DFT results

Crystal & System & Theory & Remark & Binding energy (positive if bound) relative to 2 separate atoms of interstitial F 5.9 Å into the amorphous In3GaZn2O8 (Fermi level at the VBM of amorphous In3GaZn2O8) [eV] & Binding energy (positive if bound) relative to 2 separate atoms of interstitial F 5.9 Å into the amorphous In3GaZn2O8 (Fermi level at mid-gap of amorphous In3GaZn2O8) [eV] & Binding energy (positive if bound) relative to 2 separate atoms of interstitial F 5.9 Å into the amorphous In3GaZn2O8 (Fermi level at the CBM of amorphous In3GaZn2O8) [eV] \\
\hline
complex of one oxygen vacancy and 2 fluorine atoms near the a-Al$_2$O$_3$/a-In$_3$GaZn$_2$O$_8$ interface & in the amorphous In$_3$GaZn$_2$O$_8$, 6.7 Å away from interface 2 & HSE06 & one site in one model; the defect moves or rebonds away from this site; a lower structure may be missing; not checked against measurements & -0.03 & -0.03 & -0.03 \\